Computed values

1. monoclinic Sr2AgGe2 (C2/m): WC density of states within about 0.4 eV of the Fermi level 0.386 states/eV per atom
2. ZrNi6Ge6 (P-31m), neutral Ge vacancy (site 2 of 3), 39-atom cell: hybrid DFT (HSE06) density of states within about 0.4 eV of the Fermi level 0.458 states/eV per atom
3. triclinic Ag3In2Sb2 (P-1): DFT (r2SCAN) (remark: doubtful: the cells may differ in a second way, such as a distortion that only some of them made, so their differences needn't come from the stated change) density of states within about 0.4 eV of the Fermi level 0.322 states/eV per atom
4. La2Pd4InAl3 (C222), neutral Pd-on-Al antisite (4-fold site), 30-atom cell: r2SCAN+SOC density of states within about 0.4 eV of the Fermi level 0.621 states/eV per atom
5. Sc7Ge2Te2 (Imm2), neutral Ge interstitial, 33-atom cell: DFT (LDA) density of states within about 0.4 eV of the Fermi level 0.979 states/eV per atom
6. Ru5Rh2Al7 (P2/m): v2-sregTM density of states within about 0.4 eV of the Fermi level 0.590 states/eV per atom
7. SrFe2P4 (I4/mmm), Zn substituting for Fe, 1 in 8: DFT (r2SCAN) density of states within about 0.4 eV of the Fermi level 0.400 states/eV per atom, spin polarisation near the Fermi level -9.08 %, net spin moment of the cell 8.154 μB, largest spin moment on one atom 1.512 μB
8. tetragonal Nb3Pd2 (I4/mmm), B_i⁰ defect, 25-atom supercell: HSEsol density of states within about 0.4 eV of the Fermi level 0.556 states/eV per atom
9. Cu4AuSn (C2): DFT-PBEsol density of states within about 0.4 eV of the Fermi level 0.282 states/eV per atom
10. trigonal RuRh7Pt4 (P-3m1), Au_Rh defect (site 4 of 4), Au doping level: 14.3%: WC density of states within about 0.4 eV of the Fermi level 1.381 states/eV per atom
11. Sc3Co2RhPt6 (C2/m): DFT (r2SCAN) density of states within about 0.4 eV of the Fermi level 0.559 states/eV per atom, spin polarisation near the Fermi level -30.38 %, highest zone-centre vibration of the computed cell 266.9 cm⁻¹, largest spin moment on one atom 2.030 μB, energy of mixing from ScRhPt2 and ScCoPt2 in the P4/mmm structure -8.510 meV/atom
12. monoclinic Ru5Pt7 (Cm), Au_Pt defect (site 1 of 7), substitution level 1/21: r2SCAN+SOC density of states within about 0.4 eV of the Fermi level 0.994 states/eV per atom